| compound | space group | case | theory | remark | result |
|---|---|---|---|---|---|
| Al2Sc | Fd-3m, No. 227 | freestanding (110) thin film (t = 0.62 nm), 5 atomic layers, both faces Al-terminated | PBEsol on rescaled r²SCAN geometries | not checked against measurements | energy per atom relative to the bulk crystal at 0 K (excess atoms referenced to Al metal) 0.521 eV per atom; surface energy per nominal area at 0 K (excess atoms referenced to Al metal) 1.46 J m⁻² |
| germanium (Ge) | - | Al–Li defect pair (Al_{Ge}–Li_{i}), in its lowest form at each charge | DD-r²SCAN | - | relaxation volume ΔV_rel of the 0 charge state 9.2 Å^3; strain derivative of the formation energy in charge state 0 under tensile biaxial strain in the (001) plane -55 meV/%; lowest slope of formation energy vs. tensile strain among defect orientations, uniaxial stress along [110], charge 0 -32 meV/%; strain derivative of the defect formation energy for uniaxial stress along [110] (tensile strain positive), charge state 0, maximum over defect orientations -22 meV/% |
| TiN(111), with a full layer of NH in the places of the next N | - | reaction N-H* + ZnEt2 → N-ZnEt* + C2H6 (first ligand exchange), 0.93 nm² cell | RPBE//r²SCAN+rVV10 | not checked against measurements | adsorption energy of the reactant before it reacts (negative values mean binding) 0.37 eV; reaction energy from separated reactants to separated products -0.69 eV; E(adsorbed products) − E(separated reactants), before desorption -0.46 eV; energy of desorption of the gaseous product -0.23 eV |
| diamond (carbon) | - | C self-interstitial (C_{i}), net spin 1 μB at charge -1 and 0 μB at charge -2, in a metastable form at charge -1 | HISS | - | total mass-weighted distortion ΔQ (-1/-2) 0.28 amu^½ Å; ΔR_max between charge states -1 and -2 0.03 Å |